DFT results

compound, symmetry, system, theory, V/N [Å³ per atom]
HfWTe4, "P3m1, trigonal", -, rev-vdW-DF2, 28
Ge3Si11, "Imm2, orthorhombic", at p = 1.5 GPa, GFN1-xTB (tight binding), 22